Simulation summary

## Al8As7N in F-43m, No. 216
PBEsol results
formation energy from the elements: -0.42 eV/atom

## Ta2ZrC in Cmmm, No. 65
SG4 results
density of electronic states g(E) within roughly 0.2 eV on either side of the Fermi level: 0.495 states/eV per atom
average Fermi velocity: 3.879 10⁵ m/s

## Bi4Ga3InS4 in P1, No. 1
MACE-MPA-0 (machine-learned potential) results
remark: doubtful: it includes the strain energy of another functional's geometry
formation energy from the elements: -0.31 eV/atom

## Au5Cr in P2/m, No. 10
PBEsol results
remark: not the ground state; doubtful: it relaxed to a cell whose proportions differ from the given one's by over 8%
calculated bandgap energy: 0.00 eV

## Hf2Zr2CN3 in P4mm
r2SCAN results
density of electronic states g(E) within roughly 0.2 eV on either side of the Fermi level: 0.282 states/eV per atom

## beta-ZrSi in Cmcm, No. 63
MACE-MPA-0 (machine-learned potential) results
lowest zone-center optical phonon frequency (negative if imaginary): 130.7 cm^-1

## Cd4SSe2Te in R3m, No. 160
PBEsol results
formation energy from the elements: -0.42 eV/atom

## Au3Ta in P63/mmc, No. 194, fixed TaRh3 cell
HSE06 results
calculated bandgap energy: 0.00 eV

## InTi4C2P in P-6m2, No. 187
r2SCAN results
density of electronic states g(E) within roughly 0.2 eV on either side of the Fermi level: 0.474 states/eV per atom

## Sn4Rh4CaSr in Cmmm, No. 65, under uniaxial strain of +3% in the [001] direction, other dimensions fixed
PBEsol results
lowest zone-center optical phonon frequency (negative if imaginary): 51.71 cm^-1

## C2HgN2S2 in C2/m, No. 12, under an applied pressure of 0.5 GPa
r2SCAN+D3(BJ) results
lowest zone-center optical phonon frequency (negative if imaginary): 30.57 cm^-1

## Pd3CuW2 in Pmm2, No. 25
r2SCAN results
remark: without LO-TO splitting
maximum zone-center phonon frequency (no LO-TO splitting): 224 cm^-1